When an As-on-Ga antisite adjacent to an interstitial H atom in AsGa (net spin moment: 0 μB for charge +1, 1 μB for charge 0, metastable defect configuration for charge +1) is calculated with DFT-HSE06 (remark: one charge is never the lowest (negative U); such values missed their lab check), the relaxation energy (charge +1, from the geometry of charge 0) is 0.12 eV, the Huang Rhys factor (charge +1, from the geometry of charge 0) is 5.8, the effective phonon energy (charge +1, along the +1/0 configuration coordinate) is 20 meV, the relaxation energy (charge 0, from the geometry of charge +1) is 0.13 eV, the Huang Rhys factor (charge 0, from the geometry of charge +1) is 6.1 and the effective phonon energy (charge 0, along the +1/0 configuration coordinate) is 20 meV.
When a free-standing 2.06 nm thick (0001) film of Pd2Al3 (P-3m1) (20 atomic layers, both faces Al-terminated and cut 1.02 Å above the next Pd layer, 300 K, current along [11-20]) is calculated with DFT-r2SCAN (remark: not checked against measurements), the ballistic conductance per width (Fermi level shifted by -0.2 eV) is 14.2 G₀/nm, the ballistic conductance per width (Fermi level shifted by -0.1 eV) is 13.6 G₀/nm, the ballistic conductance per width (Fermi level shifted by +0.1 eV) is 13.5 G₀/nm and the ballistic conductance per width (Fermi level shifted by +0.2 eV) is 13.6 G₀/nm.